1. amorphous HfO2 on an amorphous InGaZnO4 substrate, model's only Hf atom bonded to eight O in the amorphous HfO2 in a stack: PBEsol on HSE06 geometries (remark: atoms' shifts narrowly missed their lab check; one small model of the interface; the frozen core made Hf's shifts 21% too large in test molecules) initial-state Hf 4f BE shift vs. the mean BE inside a-HfO2 0.04 eV
2. gaseous TaH2F3, name: trifluorodihydridotantalum: ωB97M-V//ωB97X-D3(BJ) (remark: not checked against measurements) vertical ionisation energy (VIE) 12.00 eV, adiabatic IP (cation undergoes rearrangement) 9.00 eV, vertical electron affinity 0.54 eV, adiabatic electron affinity 1.37 eV, vertical photodetachment energy of the anion 2.36 eV
3. a Ga dangling bond (backed by three N) near the interface of Si3N4 on the polar faces of GaN, 0.6 Å into the GaN from interface 1, the Ga face, (0001), of GaN against Si3N4, total charge +1, reaction: Ga-H + H on an anion → bare Ga + H2: r²SCAN + transition-state theory with a kT/h prefactor (remark: one path at one site in one model; not checked against measurements) log10 k_−1 (k_−1 in s⁻¹, reverse step, ZPE-corrected) at 125 °C 2.2, log10 k_−1 (k_−1 in s⁻¹, reverse step, ZPE-corrected) at 400 °C 6.8
4. α-quartz silicon dioxide (P3221), O_i, energetically preferred configuration in each charge state: HSE06 (remark: the supercell may bias an open shell's anisotropy; not checked against measurements) hydrostatic strain-induced shift in formation energy for charge state q = -1 at ΔV/V = -1.5%, with E_F at the valence band maximum 26 meV, hydrostatic strain-induced shift in formation energy for charge state q = -1 at ΔV/V = +1.5%, with E_F at the valence band maximum -25 meV, E_form(ε_biax = -2%) − E_form(ε_biax = 0), (001) plane, q = -1, E_F = E_V 53 meV, strain-induced shift in formation energy for the lowest-energy defect orientation, uniaxial stress along [100], -1% strain, q = -1, E_F = E_VBM -11 meV, strain-induced shift in formation energy for the lowest-energy defect orientation, uniaxial stress along [100], +1% strain, q = -1, E_F = E_VBM -51 meV
5. Ge(100)-(2×1):H with H–Ge–Ge–H dimers, C atom (in C6H18HfN3; bonded to 3 H and N; one of 6 alike) of the adsorbed product of the step Ge-H* + Hf(NMe2)4 → Ge-Hf(NMe2)3* + HNMe2, θ = 0.78 nm⁻²: r²SCAN+rVV10 (remark: the product may have lower forms) minimum C–H bond length 1.09 Å, longest C–H bond 1.10 Å, interatomic distance between bonded C and N atoms 1.44 Å, height along the surface normal, measured from the adsorbate-free slab's topmost heavy atom 4.9 Å
6. dissociative electron attachment to gas-phase AsFCl2 yielding F⁻ and AsCl2: CCSD(T)//ωB97X-D3(BJ) (remark: not checked against measurements) minimum energy thermochemically required for the reaction at 0 K 1.21 eV
7. Rh(Me-amd)(CO)2 adsorbed on Si-terminated MnP-type RhSi(011) (axes b < a < c), Me-amd: N,N'-dimethylacetamidinate: rev-vdW-DF2 (remark: some starts fell apart, so it may be short-lived) intra-adsorbate Rh–N bond length 2.21 Å, max. Rh-C bond length (adsorbate) 2.01 Å, max. C-O bond length (adsorbate) 1.18 Å
8. pentamolybdenum trisilicide (Mo5Si3) (I4/mcm), (110)-oriented surface, outer planes as cut: Mo2Si2/Mo2/Si/Mo2 at depths of 0.0/1.4/2.3/2.4 Å, axes: 9.7 × 9.7 × 4.9 Å: optB88-vdW//rev-vdW-DF2 (remark: not checked against measurements) E_vac − E_F 4.80 eV
9. the reaction cyclo[CH(O)CHCHCHCH]* → CHCHCHCHCHO* on Cu(111): harmonic transition-state theory on rev-vdW-DF2 (remark: this method missed its lab check on barriers) log10 of the forward rate constant in s⁻¹ at 200 °C 5.4, log10 of the forward rate constant in s⁻¹ at 300 °C 6.8, log10 of the forward rate constant in s⁻¹ at 400 °C 7.8, log10 of the reverse rate constant in s⁻¹ at 300 °C 7.3
10. adsorbed Cl atom on IrAl(110) with mixed Al–Ir termination, 2.0 Cl/nm², most stable site: rev-vdW-DF2 maximal displacement magnitude among host atoms 0.13 Å, host-lattice strain energy 0.09 eV
11. MgF2 (110), reaction Mg* + F* + Si(CH3)3(OCH3)(g) → Mg(OCH3)* + SiF(CH3)3(g) at a top Mg atom (originally bonded to 5 F), periodic surface cell, 1.58 nm² in area: HSE06-D3(BJ)//r²SCAN+rVV10 (remark: not checked against measurements) ligand uptake energy (negative = exothermic) 0.08 eV
12. Ru(0001)-p(2×2)-O (θ = 1/4, hcp sites), Ru atom (in O2Ru; bonded to 2 O, and to 2 Ru of the surface) of reacted RuO4 (split into O2Ru (on Ru) and 2 × O (on Ru)), θ = 0.99 nm⁻²: PBEsol ΔSCF on r²SCAN+rVV10 geometries (remark: its lab check passed, but had no case like this; other products may be lower; less sure for a transition metal in a compound) ruthenium 3d5/2 electron binding energy below the Fermi level after calibration against a single experimental peak 280.99 eV, E_B(Ru 3d5/2) − E_B(substrate Ru 3d5/2) 0.99 eV
13. amorphous In-Ga-Zn oxide (In:Ga:Zn = 1:4:1), Ga atom (with a share of the trapped electrons; neighbours O at 1.91, 1.99, 2.05 and 2.06 Å; nearest metal Ga at 2.51 Å; 1.42 Å from the defect) at an O vacancy (charge 0; the missing O was bonded to 3 Ga; nearest metals Ga at 1.4 Å, Ga at 1.6 Å, Ga at 2.1 Å, Ga at 2.8 Å and Ga at 3.4 Å): r²SCAN ΔSCF (remark: not checked against measurements; a learned potential made the glass) Ga 2p binding energy relative to the average for gallium in the defect-free film -0.40 eV
14. the gas-phase dissociation CF2Cl2 → CFCl2 + F: ωB97M-V//ωB97X-D3(BJ) (remark: not checked against measurements) ΔE_diss(0 K) 4.94 eV
15. phenol adsorbed on bare Si(100), with buckled dimers (p(2×2)), non-dissociative adsorption, θ = 0.85 nm⁻²: RPBE-D3//r²SCAN+rVV10 (remark: the same calculation in r2SCAN+rVV10 missed its lab check) energy of adsorption, negative when adsorption is favorable -1.17 eV
16. baddeleyite-type hafnia, Fe_Hf, charge +1, spin 5/2, about C1 symmetry, nucleus: Hf with 7 O at 2.04 to 2.25 Å, 3.13 Å from the atom with the most spin: HSE06 (remark: hardly checked against measurements for such a metal; the isotropic part lacks core polarization) Hf-177 isotropic HFCC 3.53 MHz, ¹⁷⁷Hf anisotropic hyperfine parameter b (A∥ = a + 2b) 0.40 MHz
17. elementary step CCHCHCCHO* + * → CCHCHC* + HCO* on Ir(111): optB88-vdW//rev-vdW-DF2 (remark: not checked against measurements) reaction energy with each species adsorbed separately -0.27 eV
18. InGaZnO4 (amorphous, low density, 4.75 g/cm³), O atom (bonded to 1 In, 1 Ga and 1 Zn; 3.99 Å from the defect) at an O vacancy (charge +2; the missing O was bonded to 1 In and 2 Ga; nearest metals In at 2.5 Å, Ga at 2.6 Å, Ga at 2.8 Å, Zn at 3.3 Å and Zn at 3.3 Å): HSE06 on r²SCAN geometries (remark: such values missed their lab check; a learned potential made the glass) ¹⁷O NMR quadrupolar coupling parameter C_Q 5.35 MHz
19. gaseous YH(OMe)2, name: hydridodimethoxoyttrium: ωB97X-D3(BJ) Hirshfeld atomic charge of Y 0.92 e, Hirshfeld atomic charge of the terminal H on the Y centre -0.28 e, charge on each OCH3 ligand (Hirshfeld) -0.32 e
20. the gas-phase ion-pair formation e⁻ + GaMePh → GaMe⁺ + Ph⁻ + e⁻: B2GP-PLYP-D3(BJ)//ωB97X-D3(BJ) (remark: not checked against measurements) minimum energy thermochemically required for the reaction at 0 K 8.67 eV
21. 4H-silicon carbide, Co_Si, substitutional site 2b, coordination number 4 with C ligands, mean bond length at the site 1.89 Å: G0W0@r²SCAN + r²SCAN relaxation energies (remark: less sure for a partly filled d or f shell; the host's gap may be too narrow; not converged with the cell's size; not checked against measurements) E(+1/0) - E_VBM 1.42 eV
22. W substitution for Al at the (101)[010] symmetric tilt GB in CuAl2 (θ phase), 0.92 nm² per solute atom: RPBE (remark: not checked against measurements; a lower structure of the clean boundary exists) free-surface minus interface segregation energy per solute atom (Rice-Wang, negative = embrittling), with the most stable site on either fracture surface 0.27 eV
23. (10-10)-plane 180° domain wall of wz-Al0.917La0.083N, zigzag inversion domain wall IDB*, one random distribution of the alloying elements, 216 sites in the model: r²SCAN+rVV10 mean Al bond length in the bulk-like region of a domain 1.907 Å, mean La bond length in the bulk-like region of a domain 2.305 Å, l_av(Al), domain wall 1.901 Å, l_av(La), domain wall 2.364 Å
24. otherwise H-saturated Si(001)(2×1), reaction Si3H8(g) → Si2H5* + SiH3* (dissociative adsorption; Si2H5 goes to the Si atom and SiH3 to the Ge atom) at neighbouring atoms of two dimers in one row (bare Si and bare Ge), slab model with a 2.36 nm² lateral cell: HSE06-D3(BJ)//r²SCAN+rVV10 (remark: not checked against measurements) E_ads of the unreacted molecule (negative = bound) -0.89 eV, reaction energy ΔE, separated reactants → product -2.83 eV
25. the aqueous cleavage of the Si-Ge bond of Si(OSiH3)3-GeH3 (a cluster model of SiGe under its native oxide) by HF2⁻, 3 further explicit waters, etchant at 1 mol/L, associative path: LC-ωPBE-D3(BJ)/SMD//B3LYP-D4 (remark: this method missed its lab check) Gibbs free energy of the product complex relative to the separated reactants at 25 °C -80.3 kJ/mol
26. the reaction AlHCl* → AlH* + Cl* on Rh(111): rev-vdW-DF2 (remark: the barrier may be far too high, as the path may not begin at the reactant's lowest pose) breaking Al-Cl bond distance at the TS 2.59 Å, imaginary frequency of the transition state (magnitude, rigid slab) 102 1/cm, q_ads(TS), net Bader charge 0.78 e, ΔE_ZPE‡ for the forward reaction -0.01 eV
27. CdI2-type hafnium disulphide, W_i: r²SCAN+rVV10 with HSE06 band edges (remark: a lower state may be missing) ZPL energy for electron capture by the +3 charge state 1.05 eV, Franck–Condon shift for electron capture at charge +3 0.31 eV, average phonon energy for electron capture in charge state +3 21 meV, lower bound on the Huang–Rhys factor S for electron capture in charge state +3 14.8, classical barrier for nonradiative electron capture in the +3 charge state 0.44 eV, free-to-bound emission linewidth at room temperature (electron capture in charge state +3) 0.31 eV
28. the gas-phase dissociative electron attachment e⁻ + CHCl → CCl + H⁻: ωB97M-V//ωB97X-D3(BJ) (remark: not checked against measurements; a ground state's spin is unsure) minimum energy thermochemically required for the reaction at 0 K 2.61 eV
29. TiN(001)/m-HfO2(010)/TiN(001) (+7.5 O/nm²), O atom (bonded to 1 Al at 1.87 Å and 3 Hf at 2.18 to 2.21 Å; bonded to the added Al; 4.4 Å into the monoclinic HfO2(010) from the electrode's outer plane) at Al on Hf's site (3.4 Å into the monoclinic HfO2(010) from the electrode's outer plane) in a stack: PBEsol ΔSCF on r²SCAN geometries (remark: atoms' shifts narrowly missed their lab check; one small model of the interface) O 1s binding energy shift with respect to the same atom without the defect 0.53 eV, ΔE_B^initial(O 1s) vs. the same atom without the defect 0.37 eV, ΔE_B^final(O 1s), screening term only, vs. the same atom without the defect 0.16 eV
30. titanium monosilicide (TiSi) (Pnma): r²SCAN + defect scattering theory (remark: not checked against measurements; this defect holds the excess only above a site fraction of about 2e-10 at 400 °C; only the initial slope, as a whole at.% may add far less; it's magnetic in only some functionals) ρ_0 per at.% excess Ti (dilute limit, Ti_Si antisites) 73.0 μΩ cm
31. VSi2 (P6222), H migration by the interstitial mechanism, no tunneling, in the fastest direction, along [001]: r²SCAN + harmonic transition-state theory (remark: not checked against measurements) log10 diffusivity (m²/s, T = 100 °C) -11.9, log10 diffusivity (m²/s, T = 400 °C) -9.4, log10 diffusivity (m²/s, T = 800 °C) -8.2, apparent activation energy of the diffusion coefficient at 400 °C 0.42 eV, base-10 logarithm of the Arrhenius prefactor for diffusion in m²/s at 400 °C -6.2
32. bare, unpassivated (001) surface of the C54 polymorph of TiSi2, N atom (bonded to H and 2 Si) of intact adsorbed SiMe3(NHSiMe3), θ = 0.64 nm⁻²: r²SCAN on r²SCAN+rVV10 geometries (remark: the thin slab distorts; the surface is metastable, as it has a lower form; a bond of the surface opens; the hole is probably overscreened in this small cell) N Bader charge (core-hole state, incl. hole charge) -1.59 e, change in adsorbate Bader electron population from the ground state to the core-hole state (overestimates electron transfer) 0.34